{"formula": "the gas-phase oxidative addition RhH(CO)3 + SiH2Cl2 → RhH2(SiHCl2)(CO)3", "xc": "ωB97M-V//ωB97X-D3(BJ)", "remark": "this method missed its lab check on transition metals' reaction enthalpies", "ΔH_rxn at 298 K [kJ/mol]": -79.9, "molar Gibbs energy change on reaction at 100 °C and a pressure of 1 bar [kJ/mol]": -13.6, "molar Gibbs energy change on reaction at 200 °C and a pressure of 1 bar [kJ/mol]": 4.8, "molar Gibbs energy change on reaction at 300 °C and a pressure of 1 bar [kJ/mol]": 23.2, "molar Gibbs energy change on reaction at 400 °C and a pressure of 1 bar [kJ/mol]": 41.4}
{"formula": "one Mn atom adsorbed on freestanding graphene with an SW defect", "xc": "rev-vdW-DF2 on r2SCAN+rVV10 geometries", "remark": "not checked against measurements; assumes that the spin changes freely", "cross-layer diffusion barrier starting at the landing site [eV]": 2.87}
{"formula": "H_O in a-InGaZnO4 (cooling rate 270 K/ps)", "case": "charge state -1, H bonded to Ga (1.54 Å), closest O 2.70 Å away from H", "xc": "DFT-r2SCAN", "remark": "a learned potential made the glass; this method's wavenumbers just missed their lab check", "highest-frequency H vibrational mode (harmonic) [cm-1]": 2012, "net charge on H by Bader partitioning [e]": -0.37}
{"formula": "freestanding anatase (I41/amd) TiO2 (100) slab with 8 cation layers", "case": "double-sided adsorption, 10 H2O per side per (2×1) cell of 72 Å²", "xc": "one-shot HSE06 on r2SCAN+rVV10 orbitals and geometries", "remark": "not checked against measurements; some molecules are loosely bound and turn easily; sensitive to the arrangement of H; the k-mesh can miss a band edge", "IP (average of both sides) [eV]": 7.10}
{"formula": "amorphous In-Ga-Zn oxide (In:Ga:Zn = 1:2:1)", "case": "O atom (bonded to 1 In and 2 Ga; 3.91 Å from the defect) at an O vacancy holding two H (charge +2; as one H on metal and a hydroxyl; the missing O was bonded to 1 Ga and 3 Zn; nearest metals Zn at 1.8 Å, Zn at 1.9 Å, Zn at 2.1 Å, Ga at 2.4 Å and In at 3.4 Å)", "xc": "HSE06 on r2SCAN geometries", "remark": "such values missed their lab check; a learned potential made the glass", "¹⁷O quadrupole coupling constant (C_Q) [MHz]": 4.63}
{"formula": "AlN(10-10), with one NH2 on each top Al and one H on each top N, after adsorbing 4.3 HCl per nm²", "case": "lateral cell area of 0.93 nm²", "xc": "r2SCAN+rVV10", "remark": "from a provisional projection", "mean ICOHP per H–N bond, added H with 1 N neighbours [eV]": -8.53, "mean hydrogen–nitrogen bond order (ICOBI) for added hydrogen bound to 1 N": 0.76}
{"formula": "amorphous SiBCN with 8% H (modelled as Si28B24N54C8H10)", "case": "reaction B-N + HF → B-F + H-N of one molecule with one B-N bond, at one 1.45 Å bond picked for a low transition state and for a low product, with the attacked B bonded to 3 N, and the leaving N to 1 H and 2 B at angles of 104° and 118° to the bond, at the transition state", "xc": "r2SCAN+rVV10", "remark": "the glass is a bond-switching model; the highest of 2 saddles; the attacked bond doesn't fully break", "ν_imag (rest of the glass frozen) [cm-1]": 77, "B–N distance (attacked atom to leaving atom) [Å]": 1.47, "d(B–F) between the attacked atom and the F from the molecule [Å]": 2.57, "F–H distance (F from the molecule, H the transferred atom) [Å]": 1.01, "leaving N–transferred H separation [Å]": 1.55}
{"formula": "gaseous NbCl4(NHMe)", "case": "name: tetrachloro(methylamido)niobium", "xc": "ωB97M-V//ωB97X-D3(BJ)", "Nb-centred 4d character of the orbital holding the additional electron in the structurally relaxed anion [%]": 73, "Cl-centred 3p character of the orbital holding the additional electron in the structurally relaxed anion [%]": 18, "excess-electron orbital weight outside the occupied free-atom shells (relaxed anion) [%]": 6, "r.m.s. radius of the attached electron's orbital in the geometry-optimised anion [Å]": 1.6}
{"formula": "non-crystalline In–Ga–Zn oxide with [In]:[Ga]:[Zn] = 2:2:1", "case": "O atom (bonded to 1 In, 1 Ga and 2 Zn at 1.91 to 2.15 Å), pristine, quenched model 8", "xc": "r2SCAN with semicore states", "remark": "such values missed their lab check; a learned potential made the glass", "¹⁷O quadrupole coupling constant (C_Q) [MHz]": -3.50}
{"formula": "amorphous In-Ga-Zn oxide (In:Ga:Zn = 4:2:3)", "case": "O atom (bonded to 2 In and 2 Zn; 2.73 Å from the defect) at interstitial H (charge -1; as H on metal; nearest metals Zn at 1.6 Å, In at 1.9 Å, In at 2.4 Å, In at 3.1 Å and In at 3.2 Å)", "xc": "DFT-r2SCAN", "remark": "not checked against measurements; a learned potential made the glass; usually not the lowest form at this charge; includes a lasting rearrangement of the glass; without the cell's charged background, about 0.2 eV higher per unit of positive charge; with the core hole its sign may differ", "O 1s binding energy shift in the initial-state approximation, relative to the O mean in the pristine film [eV]": -0.12, "O 1s binding energy shift without final-state effects, relative to the same atom in the absence of the defect [eV]": 0.14}
{"formula": "hydroxylated α-cristobalite SiO2(101) (4.9 OH/nm², single silanols)", "case": "etch step (*O)3Si(CF3) + HF(g) + H2O(g) → (*O)2SiF(CF3) + *OH + H2O(g) (HF breaking the Si-O back bond, with H2O as the proton's relay), periodic slab with a lateral area of 1.63 nm²", "xc": "rev-vdW-DF2//r2SCAN+rVV10", "remark": "not checked against measurements", "pre-reaction coadsorption energy of the two molecules (negative values indicate binding) [eV]": -1.31, "ΣE(isolated products) − ΣE(isolated reactants) [eV]": 0.99, "energy of reaction for the most favourable site examined, with reactants and products at infinite separation [eV]": -0.39}
{"formula": "gas-phase dissociative electron attachment e⁻ + Nb(O)Me → NbMe⁻ + O", "xc": "ωB97M-V//ωB97X-D3(BJ)", "remark": "not checked against measurements; a ground state's spin is unsure", "0 K thermochemical threshold energy [eV]": 6.80}
{"formula": "3-layer stack of GaS in AbbA CaaC AbbA stacking", "case": "bottom-up stacking notation, uppercase anions", "xc": "r2SCAN+rVV10", "a (fixed at the monolayer value) [Å]": 3.576}
{"formula": "H2O on Ge(110) terminated by one H atom per surface Ge atom", "case": "0.74 intact molecules per nm²", "xc": "r2SCAN+rVV10", "closest-contact distance between adsorbate O and surface Ge atoms not bonded to each other [Å]": 3.44, "largest O-H bond length change upon adsorption [Å]": 0.002}
{"formula": "the gas-phase dissociation HtBu-amd → (CH3)3CNHC(CH2)NC(CH3)3 + H", "case": "parent molecule: N,N'-di-tert-butylacetamidine", "xc": "r2SCAN-D4//ωB97X-D3(BJ)", "remark": "not checked against measurements", "bond strength (BDE, 0 K) [eV]": 3.85}
{"formula": "asymmetric 34.3° tilt grain boundary about [110], (-6 6 5)/(1 -1 -3) in bcc Mo", "xc": "LAK + Landauer transport", "remark": "the same calculation in r2SCAN missed its lab check", "resistance-area product [fΩ m²]": 1.07, "average reflection probability R for electrons incident from the (-6 6 5) grain [%]": 55.0, "average reflection probability R for electrons incident from the (1 -1 -3) grain [%]": 56.1, "Landauer conductance per unit area [×10¹⁵ S/m²]": 0.5192}